DFT results

compound & case & functional & remark & greatest force pulling the Cl back [eV/Å] & rise of the Cl at the greatest force [Å] & angle of its flight from the normal (as the Cl comes clear) [degrees] & kinetic energy of its lateral motion (as the Cl comes clear) [eV] & kinetic energy of the slab (as the Cl comes clear) [eV] & largest displacement in the slab (as the Cl comes clear) [Å] \\
\hline
initially clean Mo(110) with 7.2 Cl atoms added per nm² & recoil ejection of Cl from the surface, kick along the outward normal to the Cl atom, which has 3 Cl-Mo bonds to the surface and is outermost, 0.84 nm² cell at 0 K, one trajectory after a recoil of 4.51 eV & r2SCAN molecular dynamics & the fragment may still share charge with the slab where its flight was stopped & 1.99 & 0.68 & 7 & 0.02 & 0.15 & 0.29 \\
hydroxylated α-Al2O3(0001), with 15.3 bridging OH per nm², then modified (OH replaced by Cl: 0.7 per nm²) & recoil ejection of Cl from the surface, kick along the outward normal to the Cl atom, which has 1 Cl-Al bond to the surface and is outermost, 1.37 nm² cell at 0 K, one trajectory after a recoil of 6.358 eV & r2SCAN molecular dynamics & - & 0.98 & 1.27 & 3 & 0.01 & 0.26 & 0.51 \\